Simulation summary

We ran PBEsol on Rh₄MnLa₂B₄ (C2/m) and found that its formation enthalpy is -0.63 eV per atom.

We ran r2SCAN on SnZr₃Te₈ (P6₃mc) and found that its density of electronic states g(E) within roughly 0.4 eV on either side of the Fermi level is 0.333 states/eV per atom.

When a freestanding sheet of GaIn₃Se₃S (Pmc2₁) (2 monolayers) is calculated with r2SCAN-L (remark: doubtful), the VBM depth below vacuum is 5.87 eV.

We ran rVV10 on P replacing S (P_S) (site 3 of 5) in Ti₄ZrS₁₀ (P3̄m1) (1 in every 30 substituted) and found that its density of electronic states g(E) within roughly 0.4 eV on either side of the Fermi level is 0.272 states/eV per atom.

We ran r2SCAN+D3(BJ)-ATM on a (010)-oriented surface of CuRh₅ (C2/m) (thickness t = 5.6 Å) and found that its E_vac − EF is 4.97 eV.

We ran PBEsol on Tl5F3Br2 (C2/m) and found that its mean atomic volume is 27.9 A^3/atom.

We ran optB88-vdW on LiBa2RuO6 (Fm-3m) and found that its net spin moment is 0.03 μ_B/atom.

We ran r2SCAN on Li replacing Zn (Li_Zn) in ZnRh₉W₂ (P4/mmm) (1 in every 4 substituted) and found that its density of electronic states g(E) within roughly 0.4 eV on either side of the Fermi level is 0.720 states/eV per atom.